According to ωB97X-D3(BJ), the metathesis reaction RhF6 + SiH2I2 → RhF5I + SiH2FI in the gas phase (remark: spin-contaminated; a ground state's spin is unsure) has a Rh-I bond length in the first product (bond formed by the reaction) of 2.68 angstrom, a BO_Mayer(Rh–I) of the new bond in product 1 of 0.68 and a q_Rh (Hirshfeld, product 1) of 0.81 e.